one-shot HSE06 on r2SCAN+rVV10 orbitals and geometries predicts that a freestanding Hf0.5Zr0.5O2 membrane with (110) faces and 8 cation layers, derived from the monoclinic P21/c polymorph (Hf planes alternating with Zr planes, each surface with 3 excess O bound as peroxo species per 38 Å² cell) (remark: not checked against measurements) has a surface energy (mean of both faces, relative to the crystal and free O2 at 0 K) of 2.32 J/m2, an energy relative to the bulk monoclinic (P21/c) phase and free O2 at 0 K of 692.5 meV per cation, an energy of the crystal that it was cut from relative to the bulk monoclinic (P21/c) phase of 0.1 meV per cation, an energy change from the bare film (per O added as a peroxide, taking up O2, negative if favorable) of 0.699 eV and a change in ionisation energy from the bare film (from the bulk band edge, mean of both faces) of 2.05 eV.